Simulation summary

* Cs2Ge3Te5 (space group C2/m), (010) surface, 4.3 Å film: DFT (r2SCAN) ionization energy 4.40 eV
* (010) Ga2AlAsTe3 surface (space group Cm, no. 8), film 8.2 angstroms in thickness: hybrid DFT (HSE06) ionization energy 5.76 eV
* (001) ullmannite-type IrBiTe surface, film 13.0 angstroms in thickness: DFT (r2SCAN) ionization energy 4.74 eV
* (10-11) WN2 surface (space group P6_422, no. 181), film 7.9 angstroms in thickness: DFT-PBEsol ionization energy 5.55 eV
* (100) Y2NBi surface (space group P4/nmm, no. 129), film 9.0 angstroms in thickness: hybrid DFT (HSE06) ionization energy 3.41 eV
* (100) Pb5SSe3Te surface (space group I4mm, no. 107), film 6.5 angstroms in thickness: DFT (r2SCAN) ionization energy 4.62 eV
* (100) Cs2VCl4Br2 surface (space group I4/mmm, no. 139), film 11.0 angstroms in thickness: DFT (r2SCAN) ionization energy 6.31 eV
* (110) CdSnBi2 surface (space group I-42d, no. 122), film 9.5 angstroms in thickness: hybrid DFT (HSE06) ionization energy 4.47 eV